compound  space group  system  method  result  observed
MnZnAl₄Te₈  C2  -  MACE-MPA-0 (machine-learned potential)  bulk modulus 34 GPa  -
Ga₄Sb₃Bi  P4̄3m  +1.6% equibiaxial strain in (001)  PBE  volume 31 Å³ per atom  -
SrMgSeTe  R3m  -  PBE  bulk modulus 43 GPa  -
Hf₂TiNiSi₈  Pm  +1.5% equibiaxial strain in (001)  PET-OMat-S (machine-learned potential)  energy relative to the unstrained cell 3.439 meV/atom; mean in-plane stress, positive in tension 2.209 GPa  -
δ-MoN  P63mc  started as P63mc  PBEsol  lattice constant a 5.675 Å; lattice constant c 5.621 Å; density 9.318 g/cm³; mean distance to the nearest neighbour 2.132 Å; shortest distance from Mo to another atom 2.118 Å  a = 5.725, c = 5.608 Å (hexagonal, superstructure cell with doubled axes); MoN (phase not stated): density 9180 kg/m³
ordered In₀.₁₂₅Ga₀.₈₇₅Se  P3m1  under +2.4% shear between [11̄00] and [0001]  r²SCAN+D3(BJ)  electron effective mass 0.14 electron masses  -
GeSi3O8  P3  -  rigid-ion Morse (force field)  volume 18 Å³ per atom  -
Se  Pm3̄m  -  PBEsol  bulk modulus 83 GPa  Se (phase not stated): bulk modulus 9.1 GPa (298 K, isothermal)